1. SrSiV₂O₈(101̄0) slab (P3̄, no. 147), 13.8 Å film: BEEF-vdW computed band gap 2.8 eV
2. CaPt2Ga2 (I4/mmm), (100) surface, 6.1 Å film: PET-OMat-S (machine-learned potential) surface energy 0.9 J/m²
3. Co₄Pt₅Ni₄(1 0 1) slab (I4/m, no. 87), 10.2 Å film: GGA-PBEsol surface energy 2.7 J/m²
4. CoPtNi₃Al₃ (Amm2, no. 38): rSCAN density of states within about 0.4 eV of the Fermi level 0.644 states/eV per atom
5. Ni5Ge (C2/m): GGA-PBEsol volume 11 Å³ per atom
6. Mg₂ZnTe₃(0 1 0) slab (Cc, no. 9), 6.7 Å film: r²SCAN electron affinity 3.5 eV
7. Fe₂Pt₃Ni₄ (C2/m, no. 12): EAM (force field) bulk modulus 195 GPa
8. TiRuO₃(1 1 0) slab (P2₁/m, no. 11), 10.8 Å film: HSE computed smallest direct gap 1.902 eV
9. Ca₆AuZn₅ (C2/m, no. 12), In dopant on a Zn site (next to 8 Ca), 1 in 15: GGA-PBEsol density of states within about 0.4 eV of the Fermi level 0.632 states/eV per atom
10. AgAl₈(1 0 1) slab (I4/mmm, no. 139), 10.9 Å film: r²SCAN mean distance to the nearest neighbour 2.767 Å, distance between the film's outermost nuclei 9.515 Å, shortest distance between two atoms 2.748 Å
11. NbCu₂Zn₃(1 1 0) slab (P4/mmm, no. 123), 6.0 Å film: HSE work function 4.4 eV
12. Sr₃Pd₄Sn₇ (P1̄, no. 2), Ag dopant on a Pd site (5-fold site), 1 in 8: PET-OMat-S (machine-learned potential) substitution energy 1.0 eV
13. Pt5NiGeSi2 (C2): GGA-PBEsol density of states within about 0.4 eV of the Fermi level 0.328 states/eV per atom
14. Y₃AuZn₂ (P3̄m1, no. 164), Ag dopant on an Au site, 1 in 6: GGA-PBEsol substitution energy 1.1 eV
15. PdAu₄In(1 0 0) slab (C2/m, no. 12), 17.4 Å film: r²SCAN+SOC work function 5.0 eV
16. Ba₂MgAg₇ (P4̄m2, no. 115), Ca dopant on a Mg site, 1 in 4: r²SCAN+SOC (remark: doubtful: it includes the strain energy of another functional's geometry) substitution energy -0.2 eV
17. ordered InSe₀.₅S₀.₅ (Pmn2₁, no. 31): optB86b-vdW computed band gap 1.4 eV
18. Nb₂VSi₂ (P4/mbm, no. 127): PET-OMat-S (machine-learned potential) formation energy -0.6 eV per atom
19. corundum-type Ti2O3 (R-3c): r²SCAN+rVV10 (remark: doubtful: the average over energy may be far from the value at the Fermi level itself, and can even change the other way) density of states within about 0.4 eV of the Fermi level 0.529 states/eV per atom
20. Nb₂Co₂GaSb(1 1 0) slab (I4̄2d, no. 122), 8.2 Å film: GGA-PBEsol surface energy 2.3 J/m²
21. NiO₂, N dopant on an O site in a sheet, 1 in 24: HISS (remark: doubtful: the cell isn't fully relaxed) electron affinity 7.2 eV
22. RbGdTe4 (P4/nbm), (100) surface, 10.1 Å film: PBEsol+SOC ionization potential 4.5 eV
23. In2SiS3 (P-1), sheet, 3 layers: rVV10 (remark: doubtful: the k-points may have missed a band edge, or a crossing of bands) electron affinity 3.2 eV
24. Y2HfP3 (I4/mmm): r²SCAN density of states within about 0.2 eV of the Fermi level 0.233 states/eV per atom